Computed values

CHCHCCCH(ads) → CHCHC(ads) + CHC(ads) on mixed-terminated (Ni/Si) NiSi(111) was studied in harmonic transition-state theory on RPBE//rev-vdW-DF2 (remark: no saddle was found on the path), where its log10 of the forward rate coefficient in s⁻¹ at 200 °C equals -5.4, its log10 of the forward rate coefficient in s⁻¹ at 300 °C equals -1.9, its log10 of the forward rate coefficient in s⁻¹ at 400 °C equals 0.5 and its base-10 logarithm of the per-site reverse rate constant in s⁻¹ at 300 °C and unit coverages equals 2.7.